La$_{3}$Pt$_{2}$Si$_{4}$ (#12); r²SCAN+SOC; volume per atom 22.2 Å3/atom
MoW$_{3}$Au$_{8}$ (#44); PBEsol; electronic DOS in a window of about ±0.4 eV centered on the Fermi energy 0.760 states/eV per atom; enthalpy of mixing ΔH$_{mix}$ from the Cmcm end members MoAu$_{2}$ and WAu$_{2}$ -1.613 meV/atom
(110)-oriented Mg$_{4}$Rh$_{5}$Zn surface (#123), 8.7 Å thick film; HSE06; electron work function 4.32 eV
TiCuB (#63), substitutional Ga impurity at the B site (Ga$_\text{B}$), 1/10 substitution; r2SCAN; a 3.288 Å; b lattice parameter 13.34 Å; length of lattice vector c 3.067 Å; doped-site bond distance d$_{avg}$, averaged over the 2 nearest neighbours 2.024 Å; relative change in volume per atom 3.875 %
MgRuIrGe (F-43m), (110) surface, 4.3 Å film; r2SCAN; mean distance to the closest neighbouring atom 2.603 Å; geometric slab thickness excluding atomic radii 3.150 Å; separation of the closest pair of atoms 2.546 Å
indium(I) sulfide (#157); HSE06 (remark: doubtful: it includes the strain energy of another functional's geometry); E$_{f}$ -0.32 eV per atom
La$_{2}$Pd$_{7}$PtAl$_{6}$ (#6); PBEsol; E$_{f}$ -0.89 eV per atom
Ca$_{8}$SnPbO$_{10}$ (#75); PBEsol; electron effective mass m* 0.75 m0